Computed values

We ran WC on a 2D sheet of molybdenum ditelluride and found that its calculated band-gap energy is 1.27 eV.